First-principles data

At the GGA-PBEsol level, a (001) film of WGeSi (film thickness ca. 12 Å, Miller indices {110} in the underlying tetragonal lattice, Pt substitution at the outermost Ge positions) shows a density of states within about 0.2 eV of the Fermi energy of 0.581 states/eV per atom.

At the r²SCAN level, the (10-10) surface of HfNbC2 (R-3m) (4.6 Å film) shows a density of states within about 0.2 eV of the Fermi energy of 0.524 states/eV per atom.

According to GGA-PBE, a (110) slab of cubic ScAg2Al (Fm-3m, #225) (slab thickness = 4.6 Å) has a density of states within about 0.2 eV of the Fermi energy of 0.666 states/eV per atom.

At the GGA-PBE level, a (10-10) film of Ru (about 7 Å thick, with Ni for the outermost Ru) shows a density of states within about 0.2 eV of the Fermi energy of 1.391 states/eV per atom.

At the LDA level, a (010) film of Ti2GaSi (slab thickness of about 10 Å, indexed in the ordered cell, Ga atoms nearest the surface replaced with Al) shows a density of states within about 0.2 eV of the Fermi energy of 1.034 states/eV per atom, a spin polarization near the Fermi level of -1.05 % and a largest single-site spin moment (m_max) of 0.654 μ_B.

According to GGA-PBEsol, a (010) slab of orthorhombic HfTiSi4 (Amm2, #38) (slab thickness = 7.2 Å) has a density of states within about 0.2 eV of the Fermi energy of 0.656 states/eV per atom.

At the optB86b-vdW level, a (010) slab of orthorhombic PdNiGe2 (Pmn21, #31) (slab thickness = 16.7 Å) shows a density of states within about 0.2 eV of the Fermi energy of 0.416 states/eV per atom.

At the GGA-PBEsol level, a (110) slab of rock-salt TaC (slab thickness = 14.3 Å) shows a density of states within about 0.2 eV of the Fermi energy of 0.376 states/eV per atom.

At the WC level, a (100) slab of tetragonal ZrTa2 (I4/mmm, #139) (slab thickness = 5.0 Å) shows a density of states within about 0.2 eV of the Fermi energy of 1.052 states/eV per atom.

According to vdW-DF-C09, a (100) slab of orthorhombic CrTaO4 (Cmmm, #65) (slab thickness = 9.7 Å) has a density of states within about 0.2 eV of the Fermi energy of 0.408 states/eV per atom, a spin polarization near the Fermi level of 67.44 % and a largest single-site spin moment (m_max) of 2.925 μ_B.

At the LDA level, TaSi2 (I4/mmm) shows a density of states within about 0.2 eV of the Fermi energy of 0.287 states/eV per atom.

At the rev-vdW-DF2 level, a (110) slab of orthorhombic WMoSi4 (Cmme, #67) (slab thickness = 5.9 Å) shows a density of states within about 0.2 eV of the Fermi energy of 0.439 states/eV per atom.